InGa₃P₃As [R3m], under biaxial strain of -1.5% in the (0001) plane
functional: GFN1-xTB (tight binding)
volume: 23 Å³ per atom

Li₂LaRhO₄ [P2/m]
functional: TASK
remark: doubtful
hole mass (harmonic mean over directions): 3.873 m_e

RbNa₂As [Fm3̄m]
functional: HSE06
mean electron effective mass: 0.10 electron masses

FeN4 [P-1], -3% biaxial strain in the (001) plane
functional: PBEsol
remark: without LO-TO splitting
highest zone-center phonon frequency: 1261 cm⁻¹

Ca2BiI [R-3m]
functional: r2SCAN+D3(BJ)
remark: doubtful: it includes the strain energy of another functional's geometry
formation energy: -1.5 eV per atom

HfNb₃C₂N₂ [P3m1]
functional: MACE-MPA-0 (machine-learned potential)
volume: 12 Å³ per atom

InScGe₂O₇ [C2], constrained to the YScGe₂O₇ lattice
functional: r2SCANh
calculated smallest direct gap: 4.276 eV

Zn2GeSiN4 [I-4]
functional: PBEsol
remark: doubtful
hole mass (harmonic mean over directions): 0.684 m_e

MgPtO₃ [Cmcm]
functional: LDA
remark: without LO-TO splitting
highest zone-center phonon frequency: 727 cm⁻¹

SnPbSi2 [R3m]
functional: r²SCAN
bulk modulus: 53 GPa

Ti₄Al₃ [I4/mmm], constrained to the V₄Al₃ lattice
functional: HSE12s
density of states within about 0.2 eV of the Fermi level: 0.677 states/eV per atom

3R delafossite YCuO₂
functional: PET-OMAD-S+D3(BJ) (machine-learned potential)
volume: 15 Å³ per atom